Calculations on CdBaPoO in #186 with r²SCAN+rVV10 yield an O 2p orbital occupancy per atom of 5.3 and an O 2p-band center vs. VBM (occupied states) of -2.02 eV.
Calculations on Au2BaSi in #6 with r2SCAN yield an unscreened plasma energy of the conduction electrons of 2.95 eV, a lowest principal unscreened plasma frequency of 1.03 eV, a first (lowest) plasmon energy of 9.22 eV, a solar absorptivity of the opaque material of 54 %, a T_vis of a 10 nm film of 36 % and an energy width ΔE of the hyperbolic window of 0.00 eV.
Calculations on RuNiZr2Sb2 in #122 with r2SCAN yield an energy separation between the two highest valence bands of 0.14 eV.
With r2SCAN, we obtain for ZrSc2 in #63 a mean Bader effective charge QB of Sc of 0.97 e and a mean Bader effective charge QB of Zr of -1.94 e.
Calculations on CuNi4Mn in #11 with r2SCAN yield a mean Bader effective charge QB of Mn of 0.68 e, a mean Bader effective charge QB of Ni of -0.14 e and a mean Bader effective charge QB of Cu of -0.11 e.
With r²SCAN+rVV10, we obtain for La7GaBi2N2 in I4/mmm a N(EF) with SOC of 0.65 per eV per atom.
Calculations on NaAlAsO4F in #15 with r2SCAN yield an absolute value of the nuclear quadrupole coupling constant of aluminum of 6.00 MHz, a highest NQR transition frequency for Al of 1.74 MHz, a principal component of the electric field gradient at the arsenic site of -1.54 ×10²¹ V/m², a ηQ(As) of 0.29, an absolute value of the nuclear quadrupole coupling constant of arsenic of 11.6 MHz and a highest NQR transition frequency for As of 5.89 MHz.
Calculations on Ga2SnI6 in R3 with r²SCAN+rVV10 yield an energy separation between the two highest valence bands of 0.87 eV.
Calculations on Ga3CuCa2 in #25 with r2SCAN yield a free-carrier plasma frequency of 5.39 eV, a √⟨v_F²⟩ of 7.71 ×10⁵ m/s, a product of resistivity and mean free path of 13.7 ×10⁻¹⁶ Ω m², a lowest free-carrier plasma energy of 3.92 eV, a maximum plasma frequency of 7.09 eV and a resistivity scaling figure of merit ρλ for the best axis of 8.69 ×10⁻¹⁶ Ω m².
With r²SCAN+rVV10, we obtain for YCs3Sb2 in #72 a me* along a of 0.44 m0, a me* along b of 0.61 m0 and an electron effective mass along [001] of 0.69 m0.
Calculations on Al2Ag12Mg5 in #12 with r2SCAN yield a Fermi-level density of states of 0.27 per eV per atom.
Calculations on Rb2MgNiH6 in P-3m1 with r²SCAN shifted to the HSE06 gap yield a n∞ of 1.84, an electronic part of the relative permittivity (εel) of 3.39, a refractive index at 589 nm of 1.96, a zero-frequency electronic birefringence Δn(0) of 0.180, a Δn at 589 nm of 0.271 and an Abbe number Vd of 6.7.